Calculated properties

Within r2SCAN, LaOsAl4 [Pmma] (+1.2% biaxial strain in the (010) plane) is found to have a largest Os–ligand distance in the first coordination shell of 2.645 Å and a strain perpendicular to the (010) plane of -0.843 %.
Sc2AsTe [R-3m] was studied in BEEF-vdW, where its mean atomic volume equals 23.3 Å3/atom.
Within PBEsol+SOC, Pt₃CoIr₄Sr₈ [R3m, no. 160] is found to have a D(E) averaged from about 0.4 eV below to about 0.4 eV above EF of 0.785 states/eV per atom, a max. atomic spin moment ms of 1.319 μ_B and a largest single-atom μ_orb (magnitude) of 0.062 μ_B.
W₇Mn₂ [P3̄m1, no. 164] was studied in r2SCAN, where its formation enthalpy equals 0.16 eV atom⁻¹.
Ni₅Cd [Cmmm, no. 65] was studied in SevenNet-0 (machine-learned potential), where its Voigt–Reuss–Hill shear modulus equals 43.35 GPa, its VRH Young's modulus equals 118.5 GPa, its ν_VRH equals 0.367, its polycrystalline longitudinal sound velocity equals 4.739 km s⁻¹, its transverse acoustic velocity vT in polycrystalline form equals 2.175 km s⁻¹ and its ΘD (elastic) equals 316.4 K.
Within r2SCAN, TaLuS₄ [P2/c, no. 13] is found to have a formation enthalpy of -1.52 eV atom⁻¹.
KCsGe₂H₆ [Pm, no. 6] was studied in HSE06, where its calculated band gap equals 3.20 eV.
Within r2SCAN+rVV10, SiPH6F [R3m] is found to have a calculated Eg (direct) of 5.383 eV.
Within PBEsol, RuAsSe [P2₁, no. 4] is found to have a mean atomic volume of 17.4 Å3/atom.
PuCs₂Cl₆ [P3̄m1, no. 164] was studied in PBEsol+SOC, where its max. atomic spin moment ms equals 3.830 μ_B and its largest single-atom μ_orb (magnitude) equals 3.130 μ_B.
Within PBEsol, NbFeGe₂ [Pmmn, no. 59] (ferromagnetic alignment) is found to have a total magnetic moment per atom of 0.65 μB/atom.
Na₃SiH₇ [P4/mbm, no. 127] was studied in r2SCAN, where its average electron effective mass equals 0.51 mₑ.
VTi₃S₆Se₂ [P3m1, no. 156] was studied in rVV10, where its total magnetic moment per atom equals 0.07 μB/atom.
Ga2SeS [P2/m] was studied in PBEsol, where its density equals 4.904 g cm⁻³, its unit-cell edge length b equals 3.757 Å, its β (conventional cell) equals 91.44 ° and its mean bond length between the Ga site and its 4 nearest neighbours equals 2.445 Å.
V3IrGaTe8 [R3m] was studied in PBEsol, where its total magnetic moment per atom equals 0.12 μB/atom.
Within HSEsol, RhIrMn₃Te₈ [Cm, no. 8] (external pressure of 4 GPa) (remark: doubtful: it relaxed to a cell whose proportions differ from the given one's by over 8%) is found to have a D(E) averaged from about 0.4 eV below to about 0.4 eV above EF of 0.272 states/eV per atom, a spin polarization near the Fermi level of 55.53 % and a max. atomic spin moment ms of 4.449 μ_B.